Calculated properties

Compound, Symmetry, Case, Functional, Remark, Result
dmitryivanovite (calcium monoaluminate), -, holes, r2SCAN with spin–orbit coupling, "The holes are so heavy that they may hop rather than move in bands, which the calculation assumes", thermopower at 600 K for a doping level of 1e+18 cm⁻³ 838 μV/K; thermopower at 600 K for a doping level of 1e+19 cm⁻³ 640 μV/K; thermopower at 600 K for a doping level of 1e+20 cm⁻³ 442 μV/K; thermopower at 600 K for a doping level of 1e+21 cm⁻³ 245 μV/K
CaBiSbO6, P-31c, n-type carriers, HSE06 with spin–orbit coupling, -, thermopower at 600 K for a doping level of 1e+18 cm⁻³ -487 μV/K; thermopower at 600 K for a doping level of 1e+19 cm⁻³ -292 μV/K; thermopower at 600 K for a doping level of 1e+20 cm⁻³ -123 μV/K
Al2SbP, P-4m2, n-type carriers, r2SCAN with spin–orbit coupling, "The undoped crystal's own electrons and holes change the coefficient by 10 μV/K or more up to 10¹⁸ per cm³ at 900 K, and the second set's often at heavier doping and lower temperature too. Those values hang on the gap, and on giving electrons and holes the same relaxation time. r2SCAN usually makes a gap too narrow. HSE06 gives these bands a gap of 1.05 eV", thermopower at 600 K for a doping level of 1e+18 cm⁻³ -480 μV/K; thermopower at 600 K for a doping level of 1e+19 cm⁻³ -287 μV/K; thermopower at 600 K for a doping level of 1e+20 cm⁻³ -122 μV/K
chalcopyrite cadmium germanium diarsenide, I-42d, n-type carriers, HSE06 with spin–orbit coupling, -, thermopower at 600 K for a doping level of 1e+18 cm⁻³ -202 μV/K; thermopower at 600 K for a doping level of 1e+19 cm⁻³ -75 μV/K